{"compound": "SrMnCr2O8", "space_group": "P-3, no. 147", "system": "Mo on the Cr site (Mo_Cr), sublattice concentration 1/6", "method": "rVV10+U", "remark": "not the ground state", "total spin moment per cell [μB]": 15, "maximum atom-resolved spin moment [μB]": 4.471}
{"compound": "V2MoPd", "system": "(110) surface slab, ~11 Å thick", "method": "HISS", "N(E) within ~0.2 eV of EF [states/eV per atom]": 0.565}
{"compound": "LaNbO4", "space_group": "P2/c, no. 13", "system": "(010) surface, t_film = 11.3 Å", "method": "SevenNet-0 (machine-learned potential)", "surface energy γ [J m⁻²]": 0.78}
{"compound": "FrGaS2", "space_group": "C2/c", "system": "(001) surface, 5.4 Å film", "method": "r²SCAN", "electron affinity (EA) [eV]": 1.71}
{"compound": "Pt2In3", "space_group": "P-3m1, no. 164", "system": "(10-10) surface, t_film = 11.8 Å", "method": "r²SCAN", "surface energy γ [J m⁻²]": 1.28}
{"compound": "CaNi4AsP2", "space_group": "P4/mmm, no. 123", "system": "neutral P antisite on the As site (P_As), supercell size: 32 atoms", "method": "r²SCAN", "N(E) within ~0.4 eV of EF [states/eV per atom]": 0.615}
{"compound": "Ta2Pd3", "space_group": "I4/mmm", "system": "(110) surface, 4.0 Å film", "method": "r²SCAN", "work function φ [eV]": 4.24}
{"compound": "Rb2KNb3O9", "space_group": "P3m1, no. 156", "method": "N12", "cell volume per atom [Å³ per atom]": 13.2}
{"compound": "Ti7Bi", "space_group": "I4/mmm", "system": "neutral Ti vacancy (next to 2 Bi and 10 Ti), 32-atom cell, Bi-rich", "method": "HSE", "remark": "doubtful: it includes the strain energy of another functional's geometry", "E_form [eV]": 1.86}
{"compound": "Ca4Sn2N", "system": "(001) surface slab, about 7 Å thick, orientation given in the ordered crystal's axes, with magnesium in place of the outermost calcium", "method": "GGA-PBEsol", "work function φ [eV]": 4.01}
{"compound": "TiNi5", "system": "(010) surface slab, thickness ≈ 10 Å, Cu substituted for the outermost Ni", "method": "BEEF-vdW", "N(E) within ~0.2 eV of EF [states/eV per atom]": 0.836}
{"compound": "Ti3W3Al2", "space_group": "R32, no. 155", "method": "GGA-PBEsol", "N(E) within ~0.2 eV of EF [states/eV per atom]": 1.116, "G_VRH [GPa]": 69.31, "Hill Young's modulus EH [GPa]": 184.6, "elastic constant C11 [GPa]": 271.5, "elastic constant C12 [GPa]": 133.8, "elastic constant C13 [GPa]": 139.5}